Calculated properties

Ag2FeF6 [C2/m]; r2SCAN+U; silver 4d density of states at the Fermi energy per eV per silver atom: 1.27; iron 3d density of states at the Fermi energy per eV per iron atom: 0.086; fluorine 2p density of states at the Fermi energy per eV per fluorine atom: 0.21
Cu2 Ni1 Sc3 [Cmmm, no. 65]; DFT (r2SCAN); N(E_F): 0.60 per eV per atom